Simulation summary

rVV10 gives AlB5N6 (Cm) an a-axis lattice constant of 13.09 Å, a length of lattice vector b of 2.598 Å and a lattice parameter c of 7.114 Å.